compound & case & functional & remark & result \\
\hline
gaseous Si(vinyl) & name: vinylsilicon & binary-encounter-Bethe (BEB) theory on G0W0 levels//ωB97X-D3(BJ) & this method missed its lab check & maximum total electron-impact ionization cross section 9.57 Å² \\
gaseous Si(nPr)Cl3 & name: trichloro(propyl)silane & binary-encounter-Bethe (BEB) theory on G0W0 levels//ωB97X-D3(BJ) & this method missed its lab check & maximum total electron-impact ionization cross section 21.4 Å² \\
gaseous SiHBr2 & name: dibromosilyl radical & binary-encounter-Bethe (BEB) theory on Hartree-Fock orbitals with an ωB97M-V threshold & this method missed its lab check & maximum total electron-impact ionization cross section 11.3 Å² \\
gaseous Mo(Me-amd) & name: (N,N'-dimethylacetamidinato)molybdenum & binary-encounter-Bethe (BEB) theory on G0W0 levels//ωB97X-D3(BJ) & not checked against measurements & maximum total electron-impact ionization cross section 23.7 Å²; position of the maximum in the electron ionisation cross-section 68 eV \\
gaseous Si(SiH3)Cl3 & name: trichloro(silyl)silane & binary-encounter-Bethe (BEB) theory on G0W0 levels//ωB97X-D3(BJ) & this method missed its lab check & maximum total electron-impact ionization cross section 17.4 Å² \\
gaseous PI & name: phosphorus monoiodide & binary-encounter-Bethe (BEB) theory on Hartree-Fock orbitals with an ωB97M-V threshold & this method missed its lab check & maximum total electron-impact ionization cross section 9.20 Å² \\
gaseous Zr(NMe2)2(OH)2 & name: bis(dimethylamido)dihydroxozirconium & binary-encounter-Bethe (BEB) theory on G0W0 levels//ωB97X-D3(BJ) & not checked against measurements & maximum total electron-impact ionization cross section 26.9 Å²; position of the maximum in the electron ionisation cross-section 76 eV \\
gaseous HfCp2Br & name: bromobis(cyclopentadienyl)hafnium & binary-encounter-Bethe (BEB) theory on G0W0 levels//ωB97X-D3(BJ) & not checked against measurements & maximum total electron-impact ionization cross section 34.0 Å²; position of the maximum in the electron ionisation cross-section 66 eV \\
gaseous AsH2(vinyl) & name: vinylarsine & binary-encounter-Bethe (BEB) theory on Hartree-Fock orbitals with an ωB97M-V threshold & this method missed its lab check & maximum total electron-impact ionization cross section 9.54 Å² \\
gaseous TeI & name: tellurium monoiodide & binary-encounter-Bethe (BEB) theory on Hartree-Fock orbitals with an ωB97M-V threshold & this method missed its lab check & maximum total electron-impact ionization cross section 10.7 Å² \\
gaseous RuBr2(CO)4 & name: dibromotetracarbonylruthenium & binary-encounter-Bethe (BEB) theory on G0W0 levels//ωB97X-D3(BJ) & not checked against measurements & maximum total electron-impact ionization cross section 25.7 Å²; position of the maximum in the electron ionisation cross-section 76 eV \\
gaseous SeCl(OSiMe3) & name: chloro(trimethylsiloxo)selenium & binary-encounter-Bethe (BEB) theory on Hartree-Fock orbitals with an ωB97M-V threshold & this method missed its lab check & maximum total electron-impact ionization cross section 19.5 Å² \\
gaseous Se(NCO)2 & name: bis(isocyanato)selenium & binary-encounter-Bethe (BEB) theory on Hartree-Fock orbitals with an ωB97M-V threshold & this method missed its lab check & maximum total electron-impact ionization cross section 11.2 Å² \\
gaseous MoO2Cl2(NHMe2) & name: dichloro(dimethylamine)dioxomolybdenum & binary-encounter-Bethe (BEB) theory on G0W0 levels//ωB97X-D3(BJ) & not checked against measurements & maximum total electron-impact ionization cross section 22.6 Å²; position of the maximum in the electron ionisation cross-section 78 eV \\